## CsIOF4 (Pnma)
r2SCAN+rVV10, harmonic results
frequency of the softest mode that doubles the primitive cell in r2SCAN with van der Waals corrections (negative if imaginary): 11.9 1/cm
highest zone-centre mode frequency from r²SCAN, neglecting LO–TO splitting: 890 1/cm
lowest zone-centre optical mode frequency calculated with r2SCAN (negative if imaginary): 19 1/cm
centre of gravity of the r²SCAN vibrational density of states: 244 1/cm
DFT-r2SCAN zero point energy: 45.4 meV per atom
upper bound of the lowest-frequency phonon gap divided by its lower bound (r²SCAN including dispersion interactions, 1 without a gap): 1.12

## Ti2GeN (P6_3/mmc)
r2SCAN results
heat of formation: -1.30 eV/atom

## HfTa4Re5 (P4/mmm)
the Boltzmann equation for a metal (r2SCAN, scaled by Ziman's formula, with PBEsol's spin-orbit correction) results
ρ_ph(77 K) from Ziman's formula (r2SCAN, with any SOC correction): 2.15 micro-ohm cm

## Ho3WB7 (Cmcm)
r2SCAN results
mass per unit volume: 9.69 g cm⁻³
energy above the convex hull of competing phases: -16 meV per atom
DOS at the Fermi level: 0.12 per eV per atom